{"compound": "monoclinic LaTi2Zn9", "space_group": "C2/m", "system": "neutral vacant zinc site (Va_Zn) (6-fold site), 36-atom cell, from the pure elements", "method": "GGA-PBEsol", "formation energy E_f [eV]": 1.37}
{"compound": "GeO", "space_group": "Imm2", "system": "sheet, 4 layers", "method": "LDA", "electron affinity (EA) [eV]": 3.48}
{"compound": "monoclinic KCrC4H4O10", "space_group": "C2/m", "method": "HSE", "calculated largest energy gap near the Fermi level [eV]": 4.912, "calculated electronic gap between occupied and empty levels [eV]": 4.912, "max. atomic spin moment ms [Bohr magnetons]": 2.873}
{"compound": "orthorhombic GeSi3", "space_group": "Pmmn", "system": "(001) facet, 21.9 Å film, hydrogen-capped", "method": "r²SCAN", "electron affinity (EA) [eV]": 3.82}